BiKNaRbTe3 (P213) was studied in r2SCAN+rVV10, where its density equals 4.66 g/cc, its energy above the lowest-energy combination of other phases equals 34 meV per atom and its E_coh equals 2.75 eV per atom. Bi3O8Sb (P-1) was studied in HSE06 hybrid DFT, where its net magnetization equals 0.00 μB per atom. Within r2SCAN meta-GGA, lanthanum dialuminide (P6/mmm) (elements: metals) (remark: another defect is cheaper) is found to have a lowest antisite pair formation energy of 3.48 eV. Within r2SCAN meta-GGA, the (11-20) face of BiCaF4LaO2 (P3m1) is found to have a surface formation energy of 0.63 J/m2.